Calculated properties

According to HSEsol, silver orthovanadate (Pna2<sub>1</sub>, #33) has a net magnetization of 0.00 μB/atom.

At the r2SCAN meta-GGA level, BaSr<sub>5</sub>As<sub>3</sub> (P1, #1) shows a net magnetization of 0.00 μB/atom.

At the r2SCAN meta-GGA level, PtSi<sub>3</sub> (Im-3, #204) shows a net magnetization of 0.00 μB/atom.

At the r2SCAN meta-GGA level, GeRuO<sub>4</sub> (P2<sub>1</sub>2<sub>1</sub>2, #18) shows a net magnetization of 0.00 μB/atom.

According to r2SCAN+rVV10, SO (P1) has a net magnetization of 0.00 μB/atom.

According to r2SCAN+U, NiPtGeO<sub>5</sub> (P2<sub>1</sub>/c, #14) (remark: the magnetic order is undecided) has a net magnetization of 0.25 μB/atom.

According to r2SCAN meta-GGA, SrRu2Te5 (P-1) has a net magnetization of 0.00 μB/atom.

At the HSE06 hybrid DFT level, ordered MgSiAs<sub>0.5</sub>P<sub>1.5</sub> (C2, #5) shows a net magnetization of 0.00 μB/atom.

At the r2SCAN meta-GGA level, Al2WO5 (P-1) shows a net magnetization of 0.00 μB/atom.

According to r2SCAN+rVV10, MgNiFeSnSe<sub>4</sub> (P-4m2, #115) has a net magnetization of 0.04 μB/atom.

At the r2SCAN meta-GGA level, Zn<sub>3</sub>PtO<sub>5</sub> (Pca2<sub>1</sub>, #29) shows a net magnetization of 0.00 μB/atom.

According to r2SCAN+rVV10, Ag3ZrNbS5 (Pc) has a net magnetization of 0.00 μB/atom.

According to r2SCAN+rVV10, Ni<sub>3</sub>SnTe<sub>4</sub> (P-3m1, #164) has a net magnetization of 0.00 μB/atom.

At the r2SCAN+U level, SrMnGeO<sub>5</sub> (P6<sub>3</sub>/mmc, #194) shows a net magnetization of 0.00 μB/atom.

According to r2SCAN meta-GGA, Rh5AuC4 (C2/m) has a net magnetization of 0.00 μB/atom.

At the r2SCAN+rVV10 level, LiMo<sub>2</sub>AsS<sub>3</sub> (Pm, #6) shows a net magnetization of 0.00 μB/atom.